Calculated properties

CCr₆N₂ (P-31m), dilute La_Cr center
functional: DFT (r2SCAN)
solution enthalpy at the solid solubility limit: 4.33 eV
misfit volume ΔV: 21.8 Å³ per solute atom

Fe7Al (I4/mmm), dilute Zn solute
functional: DFT (r2SCAN)
remark: it replaces Al
solution enthalpy at the solid solubility limit: 0.09 eV
misfit volume ΔV: -0.3 Å³ per solute atom

delta-AuSn (P6₃/mmc), copper dissolved at low concentration
functional: DFT (r2SCAN)
remark: it replaces Au
solution enthalpy at the solid solubility limit: 0.11 eV
misfit volume ΔV: -9.0 Å³ per solute atom

AlFe (P4/mmm), scandium dissolved at low concentration
functional: DFT (r2SCAN)
remark: it replaces Fe
solution enthalpy at the solid solubility limit: 2.04 eV
misfit volume ΔV: 13.5 Å³ per solute atom
solute magnetic moment: 0.2 μ_B

cubic antiperovskite Ba₃OSn, titanium dissolved at low concentration
functional: r2SCAN+rVV10
remark: it replaces Ba
solution enthalpy at the solid solubility limit: 1.76 eV
misfit volume ΔV: -18.4 Å³ per solute atom
solute magnetic moment: 0.7 μ_B

1T-PtTe₂, manganese dissolved at low concentration
functional: r2SCAN+rVV10
remark: it replaces Pt
solution enthalpy at the solid solubility limit: 0.14 eV
misfit volume ΔV: 3.0 Å³ per solute atom
solute magnetic moment: 3.9 μ_B

Pd8Te (I4/mmm), dilute Al solute
functional: DFT (r2SCAN)
remark: it replaces Te
solution enthalpy at the solid solubility limit: 0.05 eV
misfit volume ΔV: -7.7 Å³ per solute atom

Ti2AlN (P63/mmc), dilute Au solute
functional: DFT (r2SCAN)
remark: it replaces Al
solution enthalpy at the solid solubility limit: 0.11 eV
misfit volume ΔV: 1.8 Å³ per solute atom